Sb2Se3(0 1 0) surface (No. 11), 4.0 Å thick film by HISS -> theoretical bandgap energy 2.63 eV [experiment: bulk Sb2Se3 (orthorhombic, Pnma): band gap 1.2 eV]